{"compound": "ferroelectric orthorhombic hafnium oxide", "method": "revPBE", "ΔE (vs. P21/c phase) [meV atom⁻¹]": 32.57}
{"compound": "polar orthorhombic zirconia", "method": "optB86b-vdW", "remark": "doubtful: it includes the strain energy of another functional's geometry", "ΔE (vs. P21/c phase) [meV atom⁻¹]": 12.17}
{"compound": "h-tungsten trioxide", "space_group": "P6/mmm", "method": "PBE", "ΔE (vs. P21/c phase) [meV atom⁻¹]": 30.23}
{"compound": "orthorhombic HfSe2 (hafnium diselenide)", "space_group": "Pca21", "method": "LDA", "remark": "doubtful: it includes the strain energy of another functional's geometry", "ΔE (vs. P21/c phase) [meV atom⁻¹]": 39.56}
{"compound": "HfZrO4", "space_group": "I41/a", "method": "SevenNet-l3i5 (machine-learned potential)", "ΔE (vs. P21/c phase) [meV atom⁻¹]": 9.66}
{"compound": "orthorhombic Ag2Te (silver telluride)", "space_group": "Cmce", "method": "LDA", "remark": "doubtful: it includes the strain energy of another functional's geometry", "ΔE (vs. P21/c phase) [meV atom⁻¹]": 77.37}
{"compound": "ZrSe2", "space_group": "P42/nmc", "method": "GFN1-xTB (tight binding)", "ΔE (vs. P21/c phase) [meV atom⁻¹]": 78.64}
{"compound": "hexagonal NaSb", "space_group": "P63/mmc", "system": "relaxed from the NiAs structure type", "method": "PBEsol+D3(BJ)", "remark": "doubtful: it includes the strain energy of another functional's geometry", "ΔE (vs. P21/c phase) [meV atom⁻¹]": 495.2}